DFT results

We ran r2SCAN+rVV10//rev-vdW-DF2 on Cp adsorbates on Mo₅Si₃(110) with Si termination (slab cell with a surface area of 1.01 nm²) (remark: not checked against measurements) and found that its adsorbate formation energy averaged over the layer, 1.0 nm⁻², with chemical potentials set by CH₄(g) and H₂(g) is 5.90 eV, its adsorbate formation energy averaged over the layer, 2.0 nm⁻², with chemical potentials set by CH₄(g) and H₂(g) is 5.94 eV, its adsorbate formation energy averaged over the layer, 3.0 nm⁻², with chemical potentials set by CH₄(g) and H₂(g) is 6.01 eV, its adsorbate formation energy averaged over the layer, 4.0 nm⁻², with chemical potentials set by CH₄(g) and H₂(g) is 6.15 eV and its adsorbate formation energy averaged over the layer, 5.0 nm⁻², with chemical potentials set by CH₄(g) and H₂(g) is 6.43 eV.